Rb2MnSnS4 (#82)
functional: r²SCAN+rVV10
AFM ordering temperature (T_N): 13 K
mean-field transition temperature T_MF: 24 K
Curie–Weiss temperature: -60 K
magnon bandwidth: 4.3 meV
spin-wave velocity along the fastest direction: 2.8 km/s
minimum magnon velocity v_min: 0.93 km/s

YbBe13 (#226)
functional: r²SCAN
unscreened plasma energy of the conduction electrons: 2.83 eV
first (lowest) plasmon energy: 17.82 eV
plasmonic quality factor −ε_1/ε_2 at 633 nm: 0.05
solar absorptance of an opaque sample: 44 %
luminous transmittance T_lum for a 10 nm thin film: 25 %
mean interband ε″ (800–2500 nm): 34

Li3Tl3CdI8 (#166)
functional: r²SCAN+rVV10
shortest Li–I bond length: 3.00 Å
shortest Cd–I bond length: 3.02 Å
shortest Tl–I bond length: 3.45 Å

Ba2InRuO6 (#225)
functional: r²SCAN shifted to the HSE06 gap
direct-transition absorption coefficient α(589 nm): 0.00 per μm
ideal solar cell efficiency η (thickness L = 0.5 μm, direct absorption): 5.2 %

Ba2LaTi3O9 (Cmmm)
functional: r²SCAN+U
average Ba Bader charge: 1.56 e
average La Bader charge: 2.17 e
average Ti Bader charge: 2.27 e
average O Bader charge: -1.35 e

Tl2ZnBr3Cl (#11)
functional: r²SCAN shifted to the HSE06 gap + spin-orbit coupling
index of refraction for b-polarized light (589 nm): 2.11
refractive index n for 589 nm light polarised nearly normal to the b–c plane: 2.12
principal refractive index at 589 nm (axis inclined 4° to c): 2.21

yttrium borohydride (#226)
functional: r²SCAN + spin-orbit coupling
magnitude of the valence-band spin splitting: 0.00 meV
linear-in-k valence-band spin-splitting parameter: 0.00 eV Å
conduction-band spin-orbit splitting Δ_SO: 0.038 eV
spin-orbit-induced spin splitting in the conduction band: 0.00 meV
spin-splitting coefficient α_CB: 0.00 eV Å

Ba8SrAu6 (#148)
functional: r²SCAN+rVV10
density of electronic states at ε_F: 0.56 per eV per atom

CaLaGa3OS6 (#4)
functional: HSE06
calculated energy gap: 3.81 eV

bismuth diselenide (#12)
functional: r²SCAN+rVV10
average Bi Bader charge: 1.12 e
average Se Bader charge: -0.56 e

LuBiV2O8 (#119)
functional: HSE06
calculated energy gap: 3.92 eV

Y7Ir2Bi2 (#44)
functional: r²SCAN
bismuth 6p occupation number per atom: 3.9
centre of gravity of the occupied Bi 6p states with respect to the Fermi energy: -2.45 eV

KTl2CaCl5 (#36)
functional: r²SCAN+rVV10
VBM-referenced center of mass of the occupied Cl 3p partial DOS: -1.81 eV

Ca2NiPdN (#123)
functional: r²SCAN
density of electronic states at ε_F: 0.36 per eV per atom

Tb3Rh3Ga8 (#71)
functional: r²SCAN
volume-normalised absorption cross-section of a small spherical particle in water over 400–700 nm: 13 μm²/μm³
volume-normalised absorption cross-section of a small spherical particle in water over 700–1350 nm: 5.5 μm²/μm³

Hf3ZnN (#63)
functional: r²SCAN
density of electronic states at ε_F: 0.61 per eV per atom

Sc6Si2Se3S (#12)
functional: r²SCAN
bulk resistivity times mean free path along the axis where the product is largest: 26.4 ×10⁻¹⁶ Ω m²

Na4Hf2Ge3O12 (R-3c)
functional: r²SCAN
splitting of the top two valence bands: 0.01 eV

CsNp2O7 (#6)
functional: r²SCAN+U
oxygen 2p occupation number per atom: 4.4
VBM-referenced center of mass of the occupied O 2p partial DOS: -2.32 eV

La2PdPt3Ga2 (#156)
functional: r²SCAN
energy width ΔE of the hyperbolic window: 0.00 eV
mean interband ε″ (800–2500 nm): 37

EuNi6S8 (R-3)
functional: r²SCAN
volume dependence of the magnetic moment, ∂ln m/∂ln V: 0.24
bulk modulus B: 62.9 GPa

Ag5OF5 (#12)
functional: r²SCAN
bulk modulus K: 66 GPa

C10H15Cl (#2)
functional: r²SCAN+rVV10
shear modulus of elasticity: 4.9 GPa
modulus of elasticity: 12.7 GPa
transverse contraction ratio: 0.31
ρ: 1.38 g/cm³
bulk modulus B: 10.9 GPa
A_U: 2.1

MoFe (#166)
functional: r²SCAN
NN Fe–Fe separation: 2.37 Å
NN Mo–Mo separation: 2.43 Å
shortest Mo–Fe bond length: 2.51 Å

Mo2CoRh5 (#38)
functional: r²SCAN
main component V_zz of the EFG tensor at Co: -1.72 ×10²¹ V/m²
EFG asymmetry parameter η at the Co site: 0.30
magnitude of the Co quadrupole coupling constant: 17.5 MHz
position of the highest-frequency peak in the cobalt NQR spectrum: 3.71 MHz

MnFe2 (#63)
functional: r²SCAN
main component V_zz of the EFG tensor at Mn: 2.36 ×10²¹ V/m²
EFG asymmetry parameter η at the Mn site: 0.47
magnitude of the Mn quadrupole coupling constant: 18.8 MHz
position of the highest-frequency peak in the manganese NQR spectrum: 5.42 MHz

SrPdAuSi2 (#119)
functional: r²SCAN
CIELAB lightness L*: 76
a* (CIELAB colour): -2
CIELAB b*: 14
C*: 14

Ba2CaCuCr2F14 (#15)
functional: r²SCAN+U shifted to the HSE06 gap
direct absorption edge (α = 1 μm⁻¹): 4.86 eV
calculated absorption onset energy minus bandgap: 0.37 eV
direct absorption edge (α = 10 μm⁻¹): 5.05 eV
direct-transition absorption coefficient α(589 nm): 0.00 per μm
ideal solar cell efficiency η (thickness L = 0.5 μm, direct absorption): 0.0 %

brownmillerite Sr2MnAlO5
functional: r²SCAN+U
m_h* (∥ a): 3.8 mₑ
hole effective mass along [010]: 5.4 mₑ
m_h* along c: 5.7 mₑ

metascolecite (CaAl2Si3O10·2H2O)
functional: r²SCAN
distance to the convex hull: 21 meV atom⁻¹
energy of cohesion: 5.64 eV atom⁻¹
ρ: 2.24 g/cm³

La6RuRh (#148)
functional: r²SCAN
lanthanum 5d occupation number per atom: 2.1
centre of gravity of the occupied La 5d states with respect to the Fermi energy: -1.48 eV
lanthanum 4f occupation number per atom: 0.1
centre of gravity of the occupied La 4f states with respect to the Fermi energy: -1.74 eV
ruthenium 4d occupation number per atom: 7.4
centre of gravity of the occupied Ru 4d states with respect to the Fermi energy: -2.32 eV

Ca3LaSi8 (P-4m2)
functional: r²SCAN
shear modulus of elasticity: 45.2 GPa
modulus of elasticity: 112 GPa
transverse contraction ratio: 0.24
ρ: 3.20 g/cm³
bulk modulus B: 68.1 GPa
A_U: 0.35